Calculated properties

Formula & System & Theory & Remark & Result \\
\hline
Ru(acac)2(CO)2 adsorbed on Ru(0001) precovered with 15.7 Si per nm² & 1.59 nm² cell, acac: acetylacetonate & RPBE//rev-vdW-DF2 & the same calculation in rev-vdW-DF2 missed its lab check on clean surfaces; the search may have missed a lower arrangement of the layer & adsorption energy E_ads (negative = bound) 0.69 eV \\
amorphous phase of InGaZnO4 (270 K/ps quench) & O atom (bonded to 1 In and 2 Ga; 2.29 Å from the defect) at an O vacancy (charge +2; the missing O was bonded to 2 In and 1 Ga; nearest metals Ga at 2.1 Å, In at 2.4 Å, In at 2.8 Å, Ga at 3.5 Å and In at 3.8 Å) & HSE06 on r²SCAN geometries & such values missed their lab check; a learned potential made the glass; includes a lasting rearrangement of the glass & ¹⁷O QCC (C_Q) 6.22 MHz \\